Calculated properties

Task: estimate the HSE06-D3(BJ)//r²SCAN+rVV10 result for the reaction Al* + 3 F* + 2 HCl(g) → Al vacancy + AlFCl2(g) + 2 HF(g) at a top Al atom (originally bonded to 5 F) on α-AlF$_{3}$(11$\bar{2}$0) slab (1.39 nm² slab cell) (remark: r2SCAN+rVV10 missed its lab check on which materials etch).
Answer: overall reaction energy per atom removed 4.22 eV